DFT-PBEsol gives CrLi3O3H3 (R3) (same cell size and shape as Li3MoO3H3) a G_VRH of 17.68 GPa, a Young's modulus E in the Hill approximation of 42.71 GPa, a C11 of 92.91 GPa, a C12 of 25.91 GPa and a C13 of 1.89 GPa.

EAM (force field) predicts that Ni3Cu5 (Cmmm) has a G_VRH of 67.83 GPa, a Young's modulus E in the Hill approximation of 173.2 GPa, a Hill-averaged Poisson ratio of 0.277, a polycrystalline longitudinal sound velocity of 4.960 km/s, a transverse elastic wave velocity in the polycrystal of 2.756 km/s and a Debye temperature derived from elastic moduli of 405.1 K.

PET-OMat-S (machine-learned potential) predicts that Al2ZnPd5 (Cmmm) has a G_VRH of 65.15 GPa, a Young's modulus E in the Hill approximation of 171.2 GPa, a Hill-averaged Poisson ratio of 0.314, a polycrystalline longitudinal sound velocity of 5.101 km/s, a transverse elastic wave velocity in the polycrystal of 2.658 km/s and a Debye temperature derived from elastic moduli of 361.8 K.

PET-OMat-S (machine-learned potential) gives BiIn4As2 (P1) a G_VRH of 9.08 GPa, a Young's modulus E in the Hill approximation of 24.72 GPa, a Hill-averaged Poisson ratio of 0.361, a polycrystalline longitudinal sound velocity of 2.535 km/s, a transverse elastic wave velocity in the polycrystal of 1.182 km/s and a Debye temperature derived from elastic moduli of 127.7 K.

PET-OMat-S (machine-learned potential) predicts that Ni7Pd3 (C2/m) has a G_VRH of 74.98 GPa, a Young's modulus E in the Hill approximation of 198.7 GPa, a Hill-averaged Poisson ratio of 0.325, a polycrystalline longitudinal sound velocity of 5.403 km/s, a transverse elastic wave velocity in the polycrystal of 2.752 km/s and a Debye temperature derived from elastic moduli of 398.3 K.

PET-OMat-S (machine-learned potential) gives Sr2MgSe3 (Immm) a G_VRH of 25.78 GPa, a Young's modulus E in the Hill approximation of 64.81 GPa, a Hill-averaged Poisson ratio of 0.257, a polycrystalline longitudinal sound velocity of 4.267 km/s, a transverse elastic wave velocity in the polycrystal of 2.439 km/s and a Debye temperature derived from elastic moduli of 266.1 K.

DFT (LDA) predicts that ordered Ga0.5Al0.5As0.5Sb0.5 (P3m1) (same cell size and shape as GaAlPSb) has a G_VRH of 35.88 GPa, a Young's modulus E in the Hill approximation of 93.39 GPa, a C11 of 128.5 GPa, a C12 of 56.27 GPa, a C13 of 43.59 GPa and a C33 of 162.7 GPa.

MACE-MPA-0 (machine-learned potential) predicts that CdSc2CSn (P4/mmm) has a G_VRH of 55.32 GPa, a Young's modulus E in the Hill approximation of 135.6 GPa, a C11 of 148.2 GPa, a C12 of 53.97 GPa, a C13 of 41.80 GPa and a C33 of 168.7 GPa.

PET-OMAD-S (machine-learned potential) predicts that Nb3Mo3GaGe (R3) has a G_VRH of 87.65 GPa, a Young's modulus E in the Hill approximation of 227.6 GPa, a C11 of 301.4 GPa, a C12 of 127.2 GPa, a C13 of 137.2 GPa and a C33 of 289.3 GPa.

PET-OMAD-S (machine-learned potential) predicts that CuCN2 (R-3m) has a G_VRH of 20.18 GPa, a Young's modulus E in the Hill approximation of 57.30 GPa, a C11 of 118.9 GPa, a C12 of 94.31 GPa, a C13 of 96.29 GPa and a C33 of 379.7 GPa.

DFT-r2SCAN predicts that Sr4As2O (I4mm) has a G_VRH of 35.71 GPa, a Young's modulus E in the Hill approximation of 86.97 GPa, a C11 of 113.8 GPa, a C12 of 18.17 GPa and a C13 of 25.31 GPa.

MACE-MPA-0 (machine-learned potential) gives Ir21B6Sn2 (Fm-3m) a G_VRH of 80.18 GPa, a Young's modulus E in the Hill approximation of 221.8 GPa, a C11 of 445.5 GPa, a C12 of 250.2 GPa, a C44 of 70.26 GPa and a Hill-averaged Poisson ratio of 0.383.